Computed values

ferroelectric orthorhombic hafnium oxide, substitutional F impurity at the O site (F_{O}), O site surrounded by 3 Hf atoms averaging 2.10 Å away, m_tot(q = 0) = 1 μB, m_tot(q = -1) = 0 μB, q = 0 not in its ground-state configuration by HSE06 hybrid DFT (remark: one charge is never the lowest (negative U); such values missed their lab check) => emission FWHM at 0 K for hole capture in charge state -1 0.48 eV